Simulation summary

Formula & Space group & Method & Plasma energy ħω_p [eV] & Fermi velocity v$_F$ (rms) [×10⁵ m/s] & ρλ [×10⁻¹⁶ Ω m²] & Minimum unscreened plasma frequency [eV] & Largest intraband plasma frequency [eV] & ρλ along the most favorable axis [×10⁻¹⁶ Ω m²] \\
\hline
tetragonal La$_2$ScMg$_5$ & I4/mmm & r²SCAN & 3.11 & 3.38 & 18.8 & 2.44 & 3.39 & 16.6 \\
orthorhombic NiRh$_3$Zn$_2$ & Cmmm & r²SCAN & 4.97 & 5.06 & 11.3 & 4.58 & 5.28 & 10.2 \\
rhombohedral SrPdPt$_2$ & R$\bar{3}$m & r²SCAN & 3.25 & 3.56 & 19.0 & 1.67 & 3.80 & 14.2 \\
tetragonal La$_5$Cu$_2$Ag & I4/mcm & r²SCAN & 1.86 & 1.92 & 30.0 & 1.77 & 1.90 & 29.1 \\